We ran HSE06 on AsNa2Rb [No. 166] and found that its ΔEf is -0.39 eV atom⁻¹.

We ran HSE06 on CScTeY [No. 164] and found that its computed Eg is 0.00 eV.

When half-Heusler AsCoTi is calculated with PET-OMat-S+D3(BJ) (machine-learned potential), the ΔEf is -0.88 eV atom⁻¹.

We ran r2SCAN on NaBrF2 [P63/mmc] (-0.5% uniaxial strain along [0001]) and found that its unit-cell parameter a is 3.772 Å, its c-axis length is 11.72 Å, its calculated density is 3.238 g cm⁻³, its average nearest-neighbour interatomic distance is 2.086 Å, its shortest Br–neighbor distance in the first coordination shell is 1.991 Å and its first-shell Br bond distance (max.) is 1.991 Å.

When Al3V2 [No. 2] is calculated with PET-OMat-S (machine-learned potential), the cell volume per atom is 14.6 A^3/atom.

We ran PET-OMat-S (machine-learned potential) on Zr2MoAu [Fm-3m] (+2% biaxial strain in the (001) plane) (remark: without LO-TO splitting) and found that its highest optical phonon frequency at Γ is 198 cm⁻¹.

We ran PET-OMat-S+D3(BJ) (machine-learned potential) on C8PbSi7 [No. 160] (remark: without LO-TO splitting) and found that its highest optical phonon frequency at Γ is 928 cm⁻¹.

We ran PET-OMat-S (machine-learned potential) on Cu3Au-type MnNi3 (-1% uniaxial strain along [001]) (remark: without LO-TO splitting) and found that its highest optical phonon frequency at Γ is 290 cm⁻¹.